Computed values

Dicarbonyl(cyclopentadienyl)(ethyl)ruthenium adsorbed on amorphous SiO2 with 4.1 OH/nm² (cell footprint 1.45 nm²) was studied in transition-state theory on r²SCAN+rVV10 (remark: not checked against measurements; one patch of a glass that a learned potential made; the slab has a lower form), where its Arrhenius activation energy of molecular desorption (250 °C) equals 0.96 eV, its log10 of the prefactor of molecular desorption in s⁻¹ (250 °C) equals 19.2, its log10 of the rate constant of molecular desorption in s⁻¹ (150 °C) equals 7.8, its log10 of the rate constant of molecular desorption in s⁻¹ (250 °C) equals 10.0, its log10 of the rate constant of molecular desorption in s⁻¹ (350 °C) equals 11.4 and its log10 of the rate constant of molecular desorption in s⁻¹ (450 °C) equals 12.5.
Within transition-state theory on HSE06-D3(BJ)//r²SCAN+rVV10, CF3C2H4SH adsorbed on a-Si3N4 with 4.3 NH2/nm² and 4.3 NH/nm² (cell footprint 1.16 nm²) (remark: not checked against measurements; one patch of a glass that a learned potential made; the slab has a lower form) is found to have a Arrhenius activation energy of molecular desorption (250 °C) of 0.76 eV, a log10 of the rate constant of molecular desorption in s⁻¹ (150 °C) of 8.4, a log10 of the rate constant of molecular desorption in s⁻¹ (250 °C) of 10.2, a log10 of the rate constant of molecular desorption in s⁻¹ (350 °C) of 11.4 and a log10 of the rate constant of molecular desorption in s⁻¹ (450 °C) of 12.2.
TiCl4 adsorbed on clean W(110) (cell footprint 1.13 nm²) was studied in transition-state theory on optB88-vdW//r²SCAN+rVV10 (remark: not checked against measurements), where its Arrhenius activation energy of molecular desorption (250 °C) equals 3.21 eV, its log10 of the rate constant of molecular desorption in s⁻¹ (150 °C) equals -20.9, its log10 of the rate constant of molecular desorption in s⁻¹ (250 °C) equals -13.6, its log10 of the rate constant of molecular desorption in s⁻¹ (350 °C) equals -8.6 and its log10 of the rate constant of molecular desorption in s⁻¹ (450 °C) equals -5.1.
MoCl5 adsorbed on a full inhibitor layer of bis(dimethylamino)dimethylsilane (bound by SiMe2(NMe2)2 → SiC6H17N2* + ½ H2; 1.9 per nm²), less one molecule per cell, on clean Ru(0001) (cell footprint 1.57 nm²) was studied in transition-state theory on r²SCAN+rVV10 (remark: not checked against measurements; with estimated vibrations), where its Arrhenius activation energy of molecular desorption (400 °C) equals 6.11 eV, its log10 of the prefactor of molecular desorption in s⁻¹ (400 °C) equals 18.6, its log10 of the rate constant of molecular desorption in s⁻¹ (250 °C) equals -40.3, its log10 of the rate constant of molecular desorption in s⁻¹ (400 °C) equals -27.2 and its log10 of the rate constant of molecular desorption in s⁻¹ (550 °C) equals -18.8.